DFT results

At the r2SCAN ΔSCF on r2SCAN+rVV10 geometries level, a surface Hf atom (bonded to 7 O, and to F of the adsorbate; 3.7 Å below the adsorbate-free surface's top heavy atom) beside intact adsorbed ClF3 on a-HfO2 (6.7 F/nm²) (areal coverage of 0.84 per square nanometer) (remark: its lab check passed, but had no case like this; one small patch, and a learned potential made the glass; the surface is metastable, as it has a lower form; partly dissociated, with a bond stretched by over 18%; at best metastable, as a reacted form is lower; less sure for a transition metal in a compound) shows a core-level Hf 4f7/2 binding-energy shift (relative to the substrate's own line) of 0.62 eV, an initial-state part of the Hf 4f7/2 shift (relative to the substrate's own line) of 0.62 eV and a final-state (screening) part of the Hf 4f7/2 shift (relative to the substrate's own line) of 0.00 eV.